Calculated properties

When trigonal Ca2CN2H2 (P-3m1) is calculated with PBEsol, the bulk elastic modulus is 60 GPa.